First-principles data

monoclinic WSnS4 [Cm], sheet, thickness 1 layer
functional: r2SCAN meta-GGA
N(E) within ~0.2 eV of E_F: 0.269 states/eV per atom